First-principles data

r2SCAN predicts that Ni5AlSi (P4/mmm) has an E$_{f}$ of -0.4 eV atom⁻¹. r2SCAN predicts that Nb$_{2}$O$_{7}$SiSr$_{2}$ (#29) has an E$_{f}$ of -3.0 eV atom⁻¹. r2SCAN gives GeIn$_{2}$Ni$_{3}$ (#191) an E$_{f}$ of -0.2 eV atom⁻¹. r2SCAN+rVV10 predicts that O$_{12}$Pb$_{2}$PtSn$_{3}$ (#65) has an E$_{f}$ of -1.4 eV atom⁻¹. r2SCAN+rVV10 predicts that CuSiY$_{2}$ (#38) has an E$_{f}$ of -0.6 eV atom⁻¹. r2SCAN+rVV10 predicts that Cd3TeSe2 (P3m1) has an E$_{f}$ of -0.6 eV atom⁻¹. r2SCAN predicts that O$_{5}$Sr$_{3}$V (#90) has an E$_{f}$ of -3.0 eV atom⁻¹. r2SCAN gives Au$_{2}$S$_{4}$SiSr (#23) an E$_{f}$ of -0.9 eV atom⁻¹. r2SCAN+U gives AuCrO$_{6}$Pt$_{2}$ (#12) an E$_{f}$ of -1.0 eV atom⁻¹. r2SCAN+rVV10 gives TaTe$_{4}$ (#130) an E$_{f}$ of -0.3 eV atom⁻¹. r2SCAN predicts that BiGaO$_{7}$Y$_{2}$ (#74) has an E$_{f}$ of -2.6 eV atom⁻¹. r2SCAN+rVV10 gives SbSe$_{6}$Ta$_{3}$ (#182) an E$_{f}$ of -0.8 eV atom⁻¹. r2SCAN gives Ge$_{3}$RhRu (#116) an E$_{f}$ of -0.3 eV atom⁻¹. r2SCAN+U+rVV10 predicts that HO$_{5}$TiV (#62) has an E$_{f}$ of -2.4 eV atom⁻¹. r2SCAN+rVV10 predicts that Ba$_{2}$HfO$_{6}$Sn (#225) has an E$_{f}$ of -3.2 eV atom⁻¹. r2SCAN predicts that BiK$_{2}$NbO$_{6}$ (#146) has an E$_{f}$ of -2.0 eV atom⁻¹. r2SCAN+U predicts that AlK$_{2}$MnO$_{4}$ (#82) has an E$_{f}$ of -2.3 eV atom⁻¹. r2SCAN gives CaIrZn (#63) an E$_{f}$ of -0.4 eV atom⁻¹. r2SCAN+rVV10 predicts that ILa (#194) has an E$_{f}$ of -1.3 eV atom⁻¹. r2SCAN predicts that RhSn$_{4}$Y$_{5}$ (#63) has an E$_{f}$ of -0.8 eV atom⁻¹. r2SCAN predicts that CaNi8Zn14 (C2/m) has an E$_{f}$ of -0.2 eV atom⁻¹. r2SCAN gives Lu$_{2}$O$_{12}$Si$_{3}$Sr$_{3}$ (#230) an E$_{f}$ of -3.4 eV atom⁻¹. r2SCAN gives LaRuSbZr$_{2}$ (#129) an E$_{f}$ of -0.8 eV atom⁻¹. r2SCAN+U gives CuNiO$_{4}$V (#91) an E$_{f}$ of -1.6 eV atom⁻¹.